- BiGa₂IrO₈ (space group Cmmm, #65): DFT-r2SCAN principal EFG component Vzz at the Ir site 18.1 ×10²¹ V/m², η of the EFG at Ir 0.27, absolute value of eQV_zz/h at the iridium nucleus 356 MHz, maximum iridium nuclear quadrupole resonance (NQR) frequency 180 MHz
- mixed-valence perovskite CsAuCl₃, after r2SCAN+rVV10 structural relaxation: PBEsol+DMFT at 600 K, paramagnetic calculated energy gap 0.60 eV
- C₁₀H₈AuCl₂N₃O₃ (space group C2/c, #15), Au-197 Moessbauer spectrometry: r2SCAN+rVV10 Mössbauer quadrupole splitting of gold -0.67 mm/s, principal EFG component Vzz at the Au site -5.59 ×10²¹ V/m², η of the EFG at Au 0.93
- YTaIr₂Al (space group I4̄m2, #119), Ir-193 Moessbauer spectrometry: DFT-r2SCAN Mössbauer quadrupole splitting of iridium -3.90 mm/s, principal EFG component Vzz at the Ir site -23.4 ×10²¹ V/m², η of the EFG at Ir 0.70